First-principles data

HfTi2MoN4 (P-3m1), (11-20) surface, 5.9 Å film by optB88-vdW (remark: doubtful: it includes the strain energy of another functional's geometry) => surface energy per unit area 2.32 J m-2
MnGaB (110) surface (Cmmm), 11.1 Å film by DFT-r2SCAN (remark: doubtful: the reference from which the result counts may be unsound) => surface energy per unit area 1.71 J m-2